First-principles data

1. SrCuSbOSe₂ (space group P2₁/m, no. 11): Meep, on r²SCAN+rVV10 with the gap of HSE06 WGP extinction ratio at 193 nm 22.5 dB, WGP transmittance at 193 nm 29 %
2. Ac6OsO12 (space group R-3): Meep, on r²SCAN with the gap of HSE06 WGP extinction ratio at 193 nm 7.7 dB, WGP transmittance at 193 nm 61 %
3. K₂Er₂B₂TeO₁₀ (space group P2₁/c, no. 14): Meep, on r²SCAN with the gap of HSE06 WGP extinction ratio at 193 nm 7.1 dB, WGP transmittance at 193 nm 63 %
4. PrMn₂Ge₂ (space group I4/mmm, no. 139): Meep, on r²SCAN WGP extinction ratio at 193 nm 20.5 dB, WGP transmittance at 193 nm 30 %
5. Fe₅Sn (space group P3̄m1, no. 164): Meep, on r²SCAN WGP extinction ratio at 193 nm 25.8 dB, WGP transmittance at 193 nm 28 %
6. Tl2CuBr4 (space group P4/mmm): Meep, on r²SCAN with the gap of HSE06 WGP extinction ratio at 193 nm 35.4 dB, WGP transmittance at 193 nm 26 %
7. double perovskite Sr₂ZnOsO₆: Meep, on r²SCAN WGP extinction ratio at 193 nm 28.3 dB, WGP transmittance at 193 nm 31 %
8. Pb₃GeS₄ (space group I4/mmm, no. 139): Meep, on r²SCAN+rVV10 with the gap of HSE06 WGP extinction ratio at 193 nm 8.7 dB, WGP transmittance at 193 nm 25 %
9. Mg₂GaSn (space group Amm2, no. 38): Meep, on r²SCAN+rVV10 WGP extinction ratio at 193 nm 4.1 dB, WGP transmittance at 193 nm 28 %
10. Gd3AsS2 (space group P-3m1), gap: HSE06, wavelength: 193, period: 100, width: 30, height: 150: an index that was given by hand (remark: with an index that was given by hand) WGP extinction ratio at 193 nm 18.8 dB, WGP transmittance at 193 nm 32 %, thin-film refractive index (n) at λ = 193 nm 1.49, film extinction coefficient at 193 nm 2.40
11. CdMn₇O₁₂ (space group Im3̄, no. 204): Meep, on r²SCAN WGP extinction ratio at 193 nm 18.2 dB, WGP transmittance at 193 nm 28 %
12. SrHfO3 (space group Pnma): Meep, on r²SCAN with the gap of HSE06 WGP extinction ratio at 193 nm 7.3 dB, WGP transmittance at 193 nm 53 %
13. ZnCr₂O₄ (space group Fd3̄m, no. 227): Meep, on r²SCAN with the gap of HSE06 WGP extinction ratio at 193 nm 9.1 dB, WGP transmittance at 193 nm 55 %
14. rocksalt HfC, gap: HSE06, wavelength: 193, period: 100, width: 30, height: 150: Meep, on PBEsol WGP extinction ratio at 193 nm 28.1 dB, WGP transmittance at 193 nm 28 %
15. MgGa₂SiN₄ (space group Pmn2₁, no. 31): Meep, on r²SCAN+rVV10 with the gap of HSE06 WGP extinction ratio at 193 nm 10.2 dB, WGP transmittance at 193 nm 37 %
16. Fe₇Ni₅ (space group Cmmm, no. 65): Meep, on r²SCAN WGP extinction ratio at 193 nm 10.3 dB, WGP transmittance at 193 nm 24 %
17. Sm3Rh4As4 (space group Immm): Meep, on r²SCAN WGP extinction ratio at 193 nm 22.9 dB, WGP transmittance at 193 nm 29 %
18. Y₃MoO₇ (space group C222₁, no. 20): Meep, on r²SCAN+U with the gap of HSE06 WGP extinction ratio at 193 nm 12.4 dB, WGP transmittance at 193 nm 48 %
19. Na₂GeO₃ (space group Cmc2₁, no. 36): Meep, on r²SCAN with the gap of HSE06 WGP extinction ratio at 193 nm 5.8 dB, WGP transmittance at 193 nm 66 %
20. NbFeSb (space group F-43m): Meep, on r²SCAN+rVV10 with the gap of HSE06 WGP extinction ratio at 193 nm 24.0 dB, WGP transmittance at 193 nm 35 %
21. AlGeTe₃ (space group R3̄, no. 148): Meep, on r²SCAN with the gap of HSE06 WGP extinction ratio at 193 nm 22.1 dB, WGP transmittance at 193 nm 34 %
22. Y₅InTe₄ (space group I4/m, no. 87): Meep, on r²SCAN+rVV10 WGP extinction ratio at 193 nm 23.2 dB, WGP transmittance at 193 nm 29 %
23. MnPd₂Cu₅ (space group Pbam, no. 55): Meep, on r²SCAN WGP extinction ratio at 193 nm 11.3 dB, WGP transmittance at 193 nm 24 %
24. Fe6CoSi (space group P4/mmm): Meep, on r²SCAN WGP extinction ratio at 193 nm 18.7 dB, WGP transmittance at 193 nm 27 %
25. BaBi2O6 (space group P-31m): Meep, on r²SCAN with the gap of HSE06 WGP extinction ratio at 193 nm 12.8 dB, WGP transmittance at 193 nm 48 %
26. Mn₃Pt₇ (space group C2/m, no. 12): Meep, on r²SCAN WGP extinction ratio at 193 nm 15.7 dB, WGP transmittance at 193 nm 26 %
27. AlSiCN (space group P3m1, no. 156): Meep, on r²SCAN with the gap of HSE06 WGP extinction ratio at 193 nm 18.0 dB, WGP transmittance at 193 nm 4 %
28. MnP-type CrP, gap: HSE06, wavelength: 193, period: 100, width: 30, height: 150: Meep, on r²SCAN WGP extinction ratio at 193 nm 26.4 dB, WGP transmittance at 193 nm 36 %
29. zincblende ZnTe: Meep, on r²SCAN+rVV10 with the gap of HSE06 WGP extinction ratio at 193 nm 23.7 dB, WGP transmittance at 193 nm 31 %
30. Cu₅Mn₇O₁₆ (space group C2/m, no. 12), gap: HSE06, wavelength: 193, period: 100, width: 30, height: 150: Meep, on r²SCAN+U WGP extinction ratio at 193 nm 19.2 dB, WGP transmittance at 193 nm 32 %
31. zincblende GaSb (space group F4̄3m, no. 216): Meep, on r²SCAN with the gap of HSE06 WGP extinction ratio at 193 nm 13.9 dB, WGP transmittance at 193 nm 33 %
32. Sr₃Cu₄ (space group Cmcm, no. 63): Meep, on r²SCAN WGP extinction ratio at 193 nm 1.1 dB, WGP transmittance at 193 nm 14 %